Calculated properties

With N12, we obtain for SrMg₂H₆ [P4/mmm, no. 123] (8 GPa) (remark: without LO-TO splitting) a highest zone-center phonon frequency of 2154 cm⁻¹. Calculations on Ba₂SrSc₄O₉ [R-3m, no. 166] with SevenNet-0 (machine-learned potential) yield a volume of 15 Å³ per atom. Calculations on L21 Co₂MnGa (under biaxial strain of +2% in the (111) plane) with hybrid DFT (HSE06) (remark: doubtful) yield an energy relative to the unstrained cell of 8.920 meV/atom and a mean in-plane stress, positive in tension of 5.053 GPa. Calculations on cubic zirconium trialuminide (lattice fixed to that of ZrPt₃) with hybrid DFT (HSE06) yield a lowest optical phonon at the zone centre (negative if imaginary) of 239.3 cm⁻¹. With DFT (r2SCAN), we obtain for AgTlGeF₆ [P312, no. 149] (remark: doubtful: two programs disagree under PBEsol) a lattice constant c of 5.355 Å. Calculations on TiNi2Sn [Fm-3m] with DFT (LDA) yield a lowest optical phonon at the zone centre (negative if imaginary) of 112.3 cm⁻¹. Calculations on CoCuW₂P₄ [P-3m1, no. 164] with SevenNet-0 (machine-learned potential) (remark: without LO-TO splitting) yield a highest zone-center phonon frequency of 369 cm⁻¹. Calculations on ScNbO4 [F-43m] with hybrid DFT (HSE06) (remark: without LO-TO splitting) yield a highest zone-center phonon frequency of 1005 cm⁻¹.